Calculated properties

Formula, Symmetry, Functional, Remark, Result, lab value
tetragonal MoGeSi, "P4/nmm, no. 129", DFT (r2SCAN), -, G-modulus 141 GPa; Young's modulus E 337 GPa; ν 0.20; density 7.26 g/cm³; bulk modulus (K) 185 GPa; universal anisotropy factor A_U 0.12, -
tetragonal Y8InSe4, "I4/m, no. 87", r2SCAN+rVV10, -, worst-axis resistivity scaling figure of merit ρ_0 × λ 41.3 ×10⁻¹⁶ Ω m², -
orthorhombic ScIrIn2, "Cmcm, no. 63", DFT (r2SCAN), -, formation enthalpy -0.58 eV atom⁻¹, -
tetragonal IrPtAl2, "P4/mmm, no. 123", DFT (r2SCAN), -, first-neighbor distance r(Ir–Al) 2.62 Å; first-neighbor distance r(Pt–Al) 2.64 Å, -
monoclinic CaScO(AsO4), "C2/c, no. 15", DFT (r2SCAN), elastically unstable, elastic stiffness C46 38.1 GPa, -
triclinic Na2PdCr2O8, "P-1, no. 2", DFT (r2SCAN), -, convex hull distance ΔE_hull 5 meV per atom; crystal binding energy relative to isolated atoms 4.51 eV atom⁻¹; density 3.60 g/cm³, -
monoclinic HfZrS3, "C2/m, no. 12", DFT (r2SCAN), -, calculated band gap 0.00 eV, -
queitite (Pb4Zn2Si3O11(SO4)), -, r2SCAN shifted to the HSE06 gap, -, long-wavelength refractive index 1.88; optical dielectric constant 3.52; RI at 589 nm 1.91; optical anisotropy Δn in the long-wavelength limit 0.007; optical birefringence at 589 nm 0.006; Abbe no. 35, "refractive index = 1.899 (queitite, at 589 nm, least principal value)"
orthorhombic Rb2LiNd(BO3)2, "Pbcm, no. 57", DFT (r2SCAN), -, density 4.18 g/cm³, -
cubic Ba3Pd4In4, "I-43m, no. 217", DFT (r2SCAN), -, cell volume per atom 27.0 Å³ per atom, -
monoclinic ordered Ba1.5Ca0.5Pt, "C2/m, no. 12", r2SCAN+rVV10, -, density of states at the Fermi energy 0.43 per eV per atom, -
monoclinic Zn2(O2)F4, "Cm, no. 8", r2SCAN+rVV10, -, convex hull distance ΔE_hull 73 meV per atom; crystal binding energy relative to isolated atoms 3.48 eV atom⁻¹; density 3.92 g/cm³, -